Q: What does r2SCAN+rVV10 give for the thallium holmium uranium sulfide Tl3Ho3US8 (R-3m)?
A: The electron effective mass m* is 10.00 mₑ.

Q: What does r²SCAN give for the barium scandium oxide Ba2Sc2O5 (P4/mmm)?
A: The electron effective mass m* is 0.76 mₑ.

Task: estimate the r2SCAN+rVV10 result for Cu3MgO6H6Cl2 (P-3m1).
Answer: electron effective mass m* 4.90 mₑ

Q: What does r2SCAN+rVV10 give for CsRb2Bi2Cl9 (P-3m1)?
A: The electron effective mass m* is 0.70 mₑ.

Task: estimate the r²SCAN result for the strontium palladium oxide Sr3Pd2O6 (C2/c).
Answer: electron effective mass m* 8.20 mₑ

Q: What does r2SCAN+U give for the calcium manganese titanium oxide Ca2MnTiO6 (P2_1/c)?
A: The electron effective mass m* is 0.63 mₑ.

Task: estimate the r2SCAN+rVV10 result for Ga2CuTe3I (Cm).
Answer: electron effective mass m* 0.33 mₑ

Q: What does r2SCAN+rVV10 give for FeK2GeTe4 (I-42m)?
A: The electron effective mass m* is 0.39 mₑ.

Q: What does r²SCAN give for RbEuS2O8 (C2/c)?
A: The electron effective mass m* is 16.00 mₑ.

Task: estimate the r2SCAN+rVV10 result for SmBr2F (R3m).
Answer: electron effective mass m* 0.91 mₑ

Q: What does r²SCAN give for cubic TiP2O7 (Pa-3)?
A: The electron effective mass m* is 1.80 mₑ.

Q: What does r²SCAN give for Li2Ti2Pt2GaAl (P-4m2)?
A: The electron effective mass m* is 0.91 mₑ.